DFT results

Compound  Symmetry  Case  Method  Result
Nb3VCN3  Pmm2  -  optB88-vdW  density of states N(E) averaged over approximately EF ± 0.2 eV 0.540 states/eV per atom
ordered W₀.₂₅Mo₀.₇₅N  P2/m, #10  +3% [010] uniaxial strain, lateral dimensions fixed  DFT (PBE)  density of states N(E) averaged over approximately EF ± 0.2 eV 0.453 states/eV per atom; strain energy 15.62 meV/atom; applied uniaxial stress (σ > 0 for tension) 16.16 GPa
Ti2CN  Pmm2  -  DFT-LDA  density of states N(E) averaged over approximately EF ± 0.2 eV 0.765 states/eV per atom; mean carrier speed at the Fermi energy 2.271 10⁵ m/s
ordered Hf₀.₅Zr₀.₅BiBr  -  2D sheet, strained +1.5% along both in-plane axes  r2SCAN meta-GGA  density of states N(E) averaged over approximately EF ± 0.2 eV 0.480 states/eV per atom
MgHgS2  P4/mmm  -  revPBE+D3(BJ)  density of states N(E) averaged over approximately EF ± 0.2 eV 0.211 states/eV per atom; mean carrier speed at the Fermi energy 5.536 10⁵ m/s
Mn6IrPd  P-6m2  -  DFT-LDA  density of states N(E) averaged over approximately EF ± 0.2 eV 0.755 states/eV per atom
half-Heusler TiFeSb  -  -  DFT (PBE)  density of states N(E) averaged over approximately EF ± 0.2 eV 1.108 states/eV per atom; mean carrier speed at the Fermi energy 1.923 10⁵ m/s; electron spin polarization in an energy window around EF -63.79 %; largest on-site spin moment 0.966 Bohr magnetons
HfWN₂  P3m1, #156  -  r2SCAN meta-GGA  density of states N(E) averaged over approximately EF ± 0.2 eV 0.233 states/eV per atom; mean carrier speed at the Fermi energy 2.134 10⁵ m/s